DFT results

Cu3 Mn2 O12 Ta2 (Pn-3, cubic), (100) face; r2SCAN+U (remark: may be polar); surface energy: 1.42 J/m²
Cs2AgNbS4 (Fddd), (001) surface, against: InP; HSE06, as a correction to r2SCAN+rVV10 (remark: about 0.6 eV less on a face of like energy); ionisation energy by HSE06: 5.15 eV; electron affinity by HSE06: 1.97 eV
Li1 Mg1 O4 Ta1 (P4122, tetragonal); DFT-r2SCAN; shear modulus: 55 GPa; Young's modulus: 143 GPa
Ca2 N2 Sr1 (C2/m, monoclinic), ion: Ca, by: vacancy, directions: 1; r2SCAN (on a learned potential's structures, which DFT didn't relax again where its forces were small, with any size correction from that potential's own relaxations); migration barrier for Ca by vacancies along the easiest path: 0.83 eV
Be3 Cu1 (P-4m2, tetragonal), (211) face; DFT-r2SCAN; surface energy: 2.33 J/m²
Ag2CuSbS4 (I-42m), (101) surface; DFT-r2SCAN; surface energy: 0.32 J/m²
Cd2FeRu(P2O7)2 (P-1); r2SCAN+D4; formation energy: -1.99 eV per atom
As2 Bi4 S3 (P-3m1, trigonal); DFT-HSE06; theoretical band gap: 0.91 eV